r2SCAN+rVV10 gives NaKRb₂S₄ (C2) a volume of 30 A^3/atom.

DFT (r2SCAN) gives SnPt₂Li₆ (P6/mmm) a volume of 15 A^3/atom.

r2SCAN+rVV10 predicts that NaGe2MoO6 (C2/c) has a volume of 12 A^3/atom.

r2SCANh predicts that CuAlPN3 (P21) has a volume of 10 A^3/atom.

DFT (r2SCAN) predicts that Ca2ZrSi6 (P-3m1) has a volume of 19 A^3/atom.

DFT (r2SCAN) predicts that RhPtCa₂O₆ (C2/m) has a volume of 11 A^3/atom.

hybrid DFT (HSE06) predicts that double perovskite MoCrSr₂O₆ (Fm-3m) has a volume of 12 A^3/atom.

DFT (r2SCAN) gives Sc2Re3Fe (P63/mmc) a volume of 17 A^3/atom.

PBE0 predicts that KMg(CO₃)(HCO₃) (P1) has a volume of 13 A^3/atom.

DFT (r2SCAN) predicts that NbGaAl2 (I4/mmm) has a volume of 16 A^3/atom.

DFT (PBE) gives Rh₃Nb₅ (P-4m2) a volume of 17 A^3/atom.

r2SCAN+rVV10 predicts that RbCs₃O₂ (P-3m1) has a volume of 32 A^3/atom.